DFT results

## gas-phase reaction Li(nacnac) → Li + nacnac, nacnac: N,N'-dimethyl-2,4-pentanediiminato
PBE0-D3(BJ) results
Li-N bond length to the leaving ligand in the reactant: 1.846 Å
sum of Wiberg-Mayer bond orders to the leaving ligand: 0.31
total Bader charge of the departing ligand in the reactant complex: -0.89 e
electronic dissociation energy to unrelaxed fragments: 427 kJ mol⁻¹

## gas-phase reaction Li(NMe2) → Li + NMe2
PBE0-D3(BJ) results
Li-N bond length to the leaving ligand in the reactant: 1.737 Å
sum of Wiberg-Mayer bond orders to the leaving ligand: 0.28
relaxed force constant of the dissociating bond: 190 N/m
total Bader charge of the departing ligand in the reactant complex: -0.90 e
electronic dissociation energy to unrelaxed fragments: 222 kJ mol⁻¹